{"compound": "BiLiSi₂O₆", "space_group": "C2/c", "method": "r2SCAN", "formation energy per atom [eV atom⁻¹]": -2.51}
{"compound": "Sn₃Ga₄Sr₁₁", "space_group": "Fm3̄m", "method": "PBEsol", "formation energy per atom [eV atom⁻¹]": -0.52}
{"compound": "MoKRb₂Cl₆", "space_group": "Fm3̄m", "method": "HSE06", "formation energy per atom [eV atom⁻¹]": -1.74}
{"compound": "L12 Pt₃Ni", "space_group": "Pm3̄m", "method": "r2SCAN", "formation energy per atom [eV atom⁻¹]": -0.09}
{"compound": "Bi₂ZnRa", "space_group": "I4/mmm", "method": "r2SCAN+rVV10", "formation energy per atom [eV atom⁻¹]": -0.55}
{"compound": "NiCoMg", "space_group": "Amm2", "method": "r2SCAN", "formation energy per atom [eV atom⁻¹]": -0.07}
{"compound": "CaCu4Al8", "space_group": "I4/mmm", "method": "r2SCAN", "formation energy per atom [eV atom⁻¹]": -0.29}
{"compound": "ordered In₀.₂₅Ga₀.₇₅Sb", "space_group": "P4̄3m", "method": "r2SCAN+rVV10", "formation energy per atom [eV atom⁻¹]": -0.19}
{"compound": "Tl2Sc3Te6", "space_group": "C2/m", "method": "r2SCAN+rVV10", "formation energy per atom [eV atom⁻¹]": -1.08}
{"compound": "silicon diselenide", "space_group": "P2₁/c", "method": "r2SCAN+D4", "formation energy per atom [eV atom⁻¹]": -0.51, "measured": "SiSe2 (phase not stated): formation enthalpy -177.6 kJ/mol (single crystal, 298.15 K, fluorine combustion calorimetry)"}
{"compound": "gallium tantalate", "space_group": "Cmmm", "system": "no spin", "method": "r2SCAN", "formation energy per atom [eV atom⁻¹]": -2.66}
{"compound": "Tl2SiSe3", "space_group": "P-1", "method": "r2SCAN+rVV10", "formation energy per atom [eV atom⁻¹]": -0.55}
{"compound": "InBi₃O₇", "space_group": "C222₁", "method": "r2SCAN+rVV10", "formation energy per atom [eV atom⁻¹]": -1.31}
{"compound": "Dion–Jacobson Ta₃Ba₂CsO₁₀", "method": "r2SCANh", "formation energy per atom [eV atom⁻¹]": -3.18}
{"compound": "Hf3Si2", "space_group": "P4/mbm", "method": "r2SCAN", "formation energy per atom [eV atom⁻¹]": -0.85}
{"compound": "Ni3Al7", "space_group": "Im-3m", "method": "r2SCAN", "formation energy per atom [eV atom⁻¹]": -0.45}